Calculated properties

4H-SiC(000-1), with one H on each top C atom, after replacing 1.0 H per nm² by Cl, 0.98 nm² cell
functional: rev-vdW-DF2//r²SCAN+rVV10
remark: on the hexagonally stacked one of this polytype's two terraces; r2SCAN+rVV10 missed its lab check on level shifts
surface-modification-induced change in vacuum level relative to the electrostatic potential at the slab center: 0.44 eV

amorphous ternary oxide containing indium and gallium in a mole ratio of 1 to 1, In atom (bonded to 7 O; 3.31 Å from the defect) at an O vacancy (charge +2; the missing O was bonded to 2 In and 1 Ga; nearest metals In at 1.9 Å, In at 2.3 Å, Ga at 2.6 Å, Ga at 3.1 Å and In at 3.2 Å)
functional: HSE06 on r²SCAN geometries
remark: such values missed their lab check, which had only other elements; a learned potential made the glass
¹¹⁵In nuclear quadrupole coupling constant (C_Q): -106 MHz

amorphous Ga-Zn oxide (Ga:Zn = 1:1), Ga atom (bonded to 4 O; 2.91 Å from the defect) at an O vacancy holding two H (charge 0; as two H on metals; the missing O was bonded to 2 Ga and 1 Zn; nearest metals Ga at 1.8 Å, Ga at 1.9 Å, Zn at 2.4 Å, Zn at 2.6 Å and Ga at 3.4 Å)
functional: r2SCAN
remark: not checked against measurements; a learned potential made the glass; includes a lasting rearrangement of the glass; with the core hole its sign may differ
initial-state gallium 1s core-electron binding energy minus its mean value in the film without defects: -0.26 eV
initial-state contribution to the Ga 1s binding energy shift, referenced to the same atom with no defect present: 0.01 eV

gas-phase CH3OH oxidative addition at (acac)Rh(COD) forming (acac)RhH(CH3O)(COD), acac: acetylacetonate, cod: 1,5-cyclooctadiene
functional: ωB97X-D3(BJ)
Hirshfeld charge q_Rh in reactant 1: 0.34 e
O–H interatomic distance for the bond undergoing reaction in the second reactant: 0.96 Å
BO_Mayer(O–H) of the reacting bond in reactant 2: 0.98
q_Hirshfeld(O) in reactant 2: -0.26 e

elementary step *NH → *H + *N on the Al-terminated (100) surface of NiAl
functional: rev-vdW-DF2
N-H bond length in the transition state (breaking bond): 1.42 Å
ν_imag of the transition state (magnitude, slab frozen): 1582 cm^-1
net atomic Bader charges summed over the adsorbate in the transition state: -2.18 e
E_ZPE(TS) − E_ZPE(IS): -0.20 eV

hexagonal NTa in #189, Ag diffusing by the vacancy mechanism, replacing tantalum, with a tantalum-site vacancy as its partner
functional: r2SCAN
remark: this method missed its lab check; may not be converged with the cell's size
diffusion activation energy at constant vacancy concentration: 4.10 eV

gaseous SiMe2(NH2)2, name: diaminodimethylsilane
functional: binary-encounter-Bethe (BEB) theory on G0W0 levels//ωB97X-D3(BJ)
remark: not checked against measurements
total ionisation cross section σ_ion for 10 eV electrons: 0.0922 Å²
total ionisation cross section σ_ion for 12 eV electrons: 0.674 Å²
total ionisation cross section σ_ion for 15 eV electrons: 2.24 Å²
total ionisation cross section σ_ion for 20 eV electrons: 5.76 Å²
total ionisation cross section σ_ion for 30 eV electrons: 10.8 Å²
total ionisation cross section σ_ion for 50 eV electrons: 14.8 Å²

pristine Al(111) after an uptake of 4.8 F atoms nm⁻², recoil ejection of AlF from the surface, AlF recoiling as a unit along the outward normal, bound to the surface by 3 Al–F bonds, its Al initially 1.63 Å below the uppermost atom, 0.83 nm² supercell at 0 K
functional: r2SCAN
mean Al–F anchoring bond length, pre-kick: 1.72 Å
Al–F distance inside the group before the recoil kick: 1.63 Å
initial net Bader charge of the group: 1.67 e
q(Al) of the kicked atom (Bader partitioning, before recoil): 2.51 e
mean partial charge from Bader analysis on the fluorine attached to it before momentum transfer: -0.92 e

NH2NH adsorbed on a Rh(111) slab already carrying 2.5 Me-amd per nm², 1.57 nm² cell, Me-amd: N,N'-dimethylacetamidinate
functional: optB88-vdW//rev-vdW-DF2
remark: the same calculation in rev-vdW-DF2 missed its lab check on clean surfaces; the clean surface's cell may differ in width
weakening of adsorption relative to the clean surface (positive if weaker): 0.24 eV

reaction Zr(CH3)2Cp2* → Zr(CH3)Cp2* + CH3* on Al-terminated D023-ZrAl3(110)
functional: rev-vdW-DF2
remark: this method missed its lab check; the barrier may be too low, as DFT didn't follow the whole path; the barrier may be far too high, as the path may not begin at the reactant's lowest pose
activation energy from the adsorbed reactant: 0.63 eV
saddle-point energy with respect to the gaseous reactant: -0.12 eV

hexagonal La2O3 in #164, Co incorporated on the La sublattice, total spin moment of 5 μB in the +3 charge state and 6 μB in the +2 charge state
functional: r2SCAN
remark: the same atoms are lower as another defect; may be a broken-symmetry spin state; the spin is unsure; one charge would lose its carrier to a band; the host itself traps this carrier about as well; this method missed its lab check
E(3+/2+) - E_VBM: -0.12 eV
E_CBM - E(3+/2+): 4.35 eV

tetragonal Al2Cu in #140, random substitution of aluminum by magnesium, Al-site fraction 9%, overall site fraction 6.2/100
functional: LDA on PBEsol geometries
electronic density of states at the Fermi energy, N(EF): 0.35 states/(eV atom)

gas-phase oxidative addition WCp2 + PH3 → WH(PH2)Cp2
functional: transition-state theory with Eckart tunneling on PBE0-D3(BJ)//ωB97X-D3(BJ)
remark: the same calculation in ωB97M-V missed its lab check on rates; needs a change of spin, so may be far slower; may be far slower at low pressure; a path in another spin may be far faster; strong spin-orbit coupling is left out
log10(k∞/cm³ molecule⁻¹ s⁻¹) at 100 °C on the triplet surface: -25.7
log10(k∞/cm³ molecule⁻¹ s⁻¹) at 200 °C on the triplet surface: -22.9
log10(k∞/cm³ molecule⁻¹ s⁻¹) at 300 °C on the triplet surface: -21.1
log10(k∞/cm³ molecule⁻¹ s⁻¹) at 400 °C on the triplet surface: -19.8

cubic HfN in #225, substrate-free layer, 2.93 nm thick, parallel to the (100) plane, 13-layer slab at 300 K, current in the [001] direction
functional: PBEsol + non-self-consistent spin-orbit coupling on rescaled r²SCAN geometries
remark: not checked against measurements
G_ball/W: 35.1 G₀/nm
ballistic conductance normalised to cross-sectional area: 0.932 ×10¹⁵ S/m²
conductance per unit cross section relative to bulk in the ballistic limit: 0.889
σ/σ_bulk (same constant τ): 0.799

bare (10-10) face of AlN, C atom (bonded to O and Mo; C-O 1.21 Å, C-Mo 1.95 Å; one of 2 alike) of intact adsorbed Mo(CO)6, θ = 1.08 nm⁻²
functional: r²SCAN+rVV10
remark: a bond of the surface opens
height z (z = 0 at the top heavy atom of the adsorbate-free surface): 2.5 Å

α-cristobalite SiO2(101) with a single-silanol density of 4.9 nm⁻², band of the C-C stretch of CH2 bonded to two C (mixed with the bend of CH bonded to two C and Ir; the 4th highest in wavenumber of 4 such; one mode per cell) at the reacting site after the step O-H* + Ir(EtCp)(cod) → O-Ir(cod)* + EtCpH (cod = 1,5-cyclooctadiene), lateral cell size 1.6 nm²
functional: PBEsol
remark: not checked against measurements; another conformer than in r2SCAN+rVV10; the product may have lower forms; rough, from few k-points
per-cell infrared absorption intensity summed over x and y in the surface plane: 0.3 km/mol

W(CH3O)Cl5 + CH3OH → W(CH3O)2Cl4 + HCl (gas-phase protonolysis)
functional: transition-state theory with Eckart tunneling on PW6B95-D3(BJ)//ωB97X-D3(BJ) (ωB97X-V for some structures)
remark: the same calculation in ωB97M-V missed its lab check on rates; part of the path wasn't followed, so the barrier may be higher
log₁₀ of the second-order rate constant (cm³ molecule⁻¹ s⁻¹) in the infinite-pressure limit at 100 °C: -24.6
log₁₀ of the second-order rate constant (cm³ molecule⁻¹ s⁻¹) in the infinite-pressure limit at 200 °C: -22.6
log₁₀ of the second-order rate constant (cm³ molecule⁻¹ s⁻¹) in the infinite-pressure limit at 300 °C: -21.3
log₁₀ of the second-order rate constant (cm³ molecule⁻¹ s⁻¹) in the infinite-pressure limit at 400 °C: -20.3

sp²-hybridized amorphous BN, reaction B-N + HBr → B-Br + H-N of one molecule with one B-N bond, reactant complex, one representative bond of original length 1.44 Å between the attacked B (bound to 3 N) and the leaving N (bound to 3 B, at 110° and 119° to the bond)
functional: r²SCAN+rVV10
remark: the glass is a bond-switching model
distance of the departing nitrogen atom from the attacked boron atom: 1.44 Å
B(attacked)–Br(molecule) distance: 4.18 Å
Br(molecule)–H(transferred) distance: 1.43 Å
distance d(N–H) between the leaving and transferred atoms: 5.58 Å

O3/Ru(0001) precovered with cod at a density of 1.3 nm⁻², 1.59 nm² cell, cod: 1,5-cyclooctadiene
functional: RPBE//rev-vdW-DF2
remark: the same calculation in rev-vdW-DF2 missed its lab check on clean surfaces; includes a transfer of charge that depends on the cell, and is probably overstated; an adsorbed state may be short-lived; only a state on top of the layer, and a chemisorbed one may have been missed; it may split as it lands
ΔE_ads (negative for stable adsorption): -0.60 eV

polar Pca2_1 ZrO2(001) slab between the (110) faces of two iridium electrodes shorted together, 8 cation planes thick, fcc Ir strained to fit the film, abrupt single-domain model, polarization counted from cubic fluorite, polarized from bottom to top, with one O moved from the film's outermost layer into the electrode at the top interface, one per 80 Å², neutral cell
functional: PBEsol on r²SCAN+rVV10 geometries
remark: the same calculation in r2SCAN+rVV10 missed its lab check; an electrode reconstructed; the defect may be spread over several sites; includes a change in the film far from the defect; includes a slide or shear of the stack
reaction energy for oxygen transfer from the film into the electrode: 4.61 eV

clean (110)-oriented InP surface, reaction Zn(CH3)2(g) → ZnCH3* + CH3* (dissociative adsorption; ZnCH3 goes to the P atom and CH3 to the In atom) at two top atoms that face each other across a trough (bare In and bare P), 1.47 nm² slab cell
functional: r²SCAN+rVV10
Zn–P distance for the bond formed in the reaction, in the product: 2.28 Å
C–In distance for the bond formed in the reaction, in the product: 2.22 Å

Mn replacing Sc at the coincidence interface between Al3Sc(111) and Ti(0001), 0.87 nm² of interface per solute atom, supercell with 1:4 surface cells, rotation angle 0°, in-plane strains in Ti of -1.6% and -1.6%
functional: PBEsol
remark: not checked against measurements; an idealized interface, with no sites tried inside the Ti
min E_seg vs. substitutional solute in bulk Al3Sc (E_seg < 0: segregation favored): -0.87 eV

thermal ALD Mo on Mo(111), pulse sequence MoO2Br2 → O2 → H2, doses: 10 Pa for 2 s then 100 Pa for 10 s then 100 Pa for 10 s, with 5 s purges
functional: a mean-field microkinetic model on r²SCAN+rVV10//rev-vdW-DF2 (worse than guessing on published processes)
remark: this model missed its lab check; a real surface may go on oxidising; saturation is unsure, as dense layers rebuild the surface; no growth of Mo, with solid MoO2 favoured; that may be false, as this functional puts deposition too far uphill
net Mo GPC at 100 °C: 0.00 atoms/nm²
net Mo GPC at 200 °C: 0.00 atoms/nm²
net Mo GPC at 300 °C: 0.00 atoms/nm²

diamond-cubic Ge, substitutional Ti impurity
functional: r2SCAN
Ti displacement from the ideal lattice site, charge state 0: 0.24 Å
distance between Ti and its nearest neighbor Ge in the -1 charge state: 2.48 Å
Ti displacement from the ideal lattice site, charge state -1: 0.19 Å

Au on Ir's site in amorphous Ir45Ta55, mean over sites
functional: RPBE on r²SCAN geometries
remark: the same calculation in r2SCAN missed its lab check; a learned potential made the glass; only 2 sites gave a value; sites were chosen for an easy hop of the host's atom
vacancy-assisted diffusion activation energy measured from the Ir self-diffusion value (difference of migration barriers, less the binding to the vacancy): -0.42 eV

orthorhombic N2OSi2 in #36, Bi incorporated on the Si sublattice, charge state 0, total spin 1/2, approximate point group C1
functional: HSE06
total spin population on the Bi atoms: 0.22 electrons
total spin population on the N atoms: 0.45 electrons
total spin population on the O atoms: 0.31 electrons
total spin population on the Si atoms: 0.02 electrons

B1 MgO, defect pair of B incorporated on the Mg sublattice and H in an interstitial position, charge +1, spin 1/2, about Cs symmetry, nucleus: H with 1 O at 1.15 Å, part of the defect, 1.56 Å from the atom with the most spin
functional: HSE06
remark: this charge is never the stable one
¹H HFC Axx (principal value of smallest magnitude): 145 MHz
intermediate-magnitude principal value of the ¹H hyperfine tensor: 148 MHz
¹H principal hyperfine coupling constant (largest in magnitude): 279 MHz

F⁻-induced Si-H bond rupture in the Si(GeH3)3-H cluster of SiGe, with NH4⁺, in water, 3 extra explicit H2O, [preassociated etchant] = 1 M, associative mechanism
functional: B3LYP-D4/C-PCM
remark: this method missed its lab check
free energy rise between the two structures that determine the ωB97M-V barrier (25 °C): 117.1 kJ mol⁻¹

amorphous SrTiO3, reaction Sr-O + H2 → Sr-H + H-O of one molecule with one Sr-O bond, at one 2.48 Å bond picked as typical, with the attacked Sr bonded to 6 O, and the leaving O to 1 Ti and 3 Sr at angles of 99°, 110° and 149° to the bond
functional: r²SCAN on r²SCAN+rVV10 geometries
remark: barely checked against measurements; a learned potential made the glass; other bonds change too; probably about 0.2 eV too low, to judge by coupled cluster on molecules; the search is unsure in glasses with a metal; reducing the cations instead may be far more favourable; the attacked bond doesn't fully break
TS energy (relative to the isolated molecule and bare glass): 2.02 eV
activation energy relative to the molecule's lowest-energy state next to the bond: 1.38 eV

short-circuited Mo(110)/wurtzite ZnO(0001)/Mo(110) capacitor, 8 cation planes thick, bcc Mo strained to fit the film, single domain, planes counted from the interface that the polarization points away from
functional: r²SCAN+rVV10
remark: not checked against measurements; an interface reacted
LDOS at EF (cation plane 7): 0.013 per eV per cation
LDOS at EF (cation plane 8): 0.067 per eV per cation

protonolysis reaction Ti(CH3)Cl3 + HN(CH3)2 → Ti(N(CH3)2)(CH3)Cl2 + HCl in the gas phase
functional: PW6B95-D3(BJ)//ωB97X-D3(BJ)
remark: the same calculation in ωB97M-V missed its lab check on activation energies
activation enthalpy at 298 K relative to the separated reactants on the singlet surface: 55.0 kJ mol⁻¹

the gas-phase reaction Nb(SiH3)F4 → NbF4 + SiH3
functional: a collision-limit estimate on ωB97M(2)//PBE0-D3(BJ)
remark: not checked against measurements
log10 of the upper limit to the high-pressure-limit rate constant (s⁻¹) at 200 °C: -1.5
log10 of the upper limit to the high-pressure-limit rate constant (s⁻¹) at 300 °C: 1.9
log10 of the upper limit to the high-pressure-limit rate constant (s⁻¹) at 400 °C: 4.3